DFT results

Crystal & System & Method & Remark & Result \\
\hline
interstitial O in amorphous Ga-Zn oxide (Ga:Zn = 1:2) & mean over sites & HISS & a learned potential made the glass; not checked against measurements; it may sooner change its charge at most sites; a lower hop is often missed & lowest single-hop barrier (charge 0, the O-O bond passes to another pair of O) 1.83 eV \\
F interstitial in amorphous In-Ga-O (In:Ga = 2:1) & mean over sites & DD-PBE0 & a learned potential made the glass; not checked against measurements; a lower hop is often missed; one hop doesn't show how mobile it is & minimum F jump barrier, charge state -1 0.97 eV \\
interstitial F in amorphous InGaZnO4 of low density (5.53 g/cm³) & mean over sites & r2SCAN meta-GGA & a learned potential made the glass; not checked against measurements; a lower hop is often missed; one hop doesn't show how mobile it is & minimum F jump barrier, charge state -1 1.14 eV \\